## Bi4Te3Se3, sheet
PBE0@PBE results
EA: 4.4 eV

## ZnSnSSe, nanosheet, +1% in-plane uniaxial strain perpendicular to the shortest lattice vector
GGA-PBEsol results
remark: doubtful
EA: 4.7 eV

## Sc2SnSe4, nanosheet
r²SCAN+rVV10 results
remark: doubtful
EA: 5.0 eV

## HfSSe, sheet
HSE06@PBE results
EA: 4.7 eV

## ZrSn3S8, sheet, -2.4% biaxial strain in its plane
rSCAN results
EA: 5.8 eV

## AlPN2, sheet
PBE+D4 results
EA: 4.2 eV

## Al4TeSe2S, nanosheet, uniaxial strain of +4% in the sheet plane, transverse to the shortest primitive vector, no Poisson relaxation
GGA-PBEsol results
remark: doubtful
EA: 4.0 eV

## MoO2, sheet
PBE+U results
EA: 5.8 eV